Simulation summary

Calculations on antipolar orthorhombic Pbca ZrO2 with cation fractions of 6.25% lanthanum and 6.25% niobium (epitaxially strained to the (001) plane of the polar phase at -2% biaxial strain, in its own lowest-energy orientation, single Zr28La2Nb2O64 SQS) with r2SCAN+rVV10 yield an effective coordination number around O of 3.3 and an average bond distance of O to its bonded neighbors of 2.146 Å.

Calculations on an O atom (neighbours Ga at 1.80 Å (which has 4 O), Zn at 1.89 Å (4 O), In at 2.19 Å (6 O); 3.69 Å from the defect) at interstitial H (charge -1; as H on metal; nearest metals Zn at 1.7 Å, In at 1.8 Å, Ga at 2.8 Å, Ga at 2.9 Å and Ga at 3.4 Å) in amorphous mixed oxide of indium, gallium and zinc in the atomic proportions 1:4:1 with HSE06 on r2SCAN geometries (remark: such values missed their lab check; a learned potential made the glass; usually not the lowest form at this charge) yield a ¹⁷O quadrupolar coupling constant C_Q of 6.01 MHz and an asymmetry parameter η of the electric field gradient tensor of 0.61.

Calculations on the zinc–nickel complex (Zn_Si–Ni_i) in elemental silicon (charge 0, spin 1, about C3v symmetry, nucleus: Si with 3 Si at 2.34 to 2.36 Å, 1 Ni at 2.49 Å and 1 Zn at 2.51 Å, 2.49 Å from the atom with the most spin, mean of 3 alike) with r2SCAN on HSE06 geometries (remark: the ground state is unsure) yield a net spin within the atom's Voronoi cell of 0.152 electrons.

With r2SCAN+rVV10, we obtain for the reaction Si-Si + H2S → Si-SH + H-Si of one molecule with one Si-Si bond in a-SiC:H with 42 at.% H (modeled as Si40C44H60) (at one 2.4 Å bond picked for a low transition state, with the attacked Si bonded to 3 C and 1 Si, and the leaving Si to 3 C and 1 Si at angles of 96°, 101° and 118° to the bond, at the transition state) (remark: the glass is a bond-switching model; other bonds change too) an imaginary wavenumber ν̃‡ with the spectator glass atoms fixed of 863 cm-1, a distance d between the Si at the site of attack and the leaving Si of 2.71 Å, a distance between the attacked Si and the S of the molecule of 2.98 Å, a distance between the attacking molecule's sulfur and the transferring hydrogen of 1.96 Å and a Si···H distance (leaving atom to transferred atom) of 1.94 Å.

With HSE06 on r2SCAN geometries, we obtain for C_i at the 90° Si-core Shockley partial in the basal plane of carborundum (P63mc) (4H polytype, Burgers vector 1/3⟨1-100⟩, line along ⟨11-20⟩, glide plane (0001), core structure: glide set, with the single-period reconstruction, one defect per 12.3 Å of line) (remark: not checked against measurements) a (+1/0) transition level above the bulk valence band maximum for the defect in bulk material of 1.52 eV, a (0/-1) transition level above the bulk valence band maximum for the defect in bulk material of 2.58 eV and a (-1/-2) transition level above the bulk valence band maximum for the defect in bulk material of 2.69 eV.

With HSE06 ΔSCF on r2SCAN+rVV10 geometries, we obtain for a C atom (bonded to 3 H and N; one of 6 alike) of intact adsorbed ZrCp(NMe2)3 on hydroxylated m-HfO2(-111) slab with 2.3 singly coordinated and 2.3 bridge-bonded OH groups per nm² of surface (coverage = 0.76/nm2) (remark: not checked against measurements) a ΔBE(C 1s) relative to C bound to 3 H and N in CpZr(NMe2)3 vapor of 0.09 eV.

With RPBE//rev-vdW-DF2, we obtain for the reaction (CH3)2NNH2* → CH3N(CH2)NH2* + H* on Ru(0001) precovered with 1.9 (Cp) per nm² (1.59 nm² cell) (remark: the reactant is unbound in this method, so this means little) an intrinsic activation energy of the surface step, from the adsorbed reactant of 0.78 eV.

Calculations on a C atom (in C12H9Co2O6; bonded to O and Co, and to N of the surface; one of 2 alike) of reacted dicobalt hexacarbonyl tert-butylacetylene (split into C12H9Co2O6 (on N and Si) and H (on N)) on clean (0001) surface of β-Si3N4 (coverage = 0.67/nm2) with HSE06 ΔSCF on r2SCAN+rVV10 geometries (remark: not checked against measurements; the surface is metastable, as it has a lower form; other products may be lower; less sure, as electrons probably drifted into a level that the hole pulls down) yield a core-level C 1s binding-energy shift (relative to C bonded to O and Co in gaseous CCTBA, a mean over 6 such atoms) of -0.95 eV.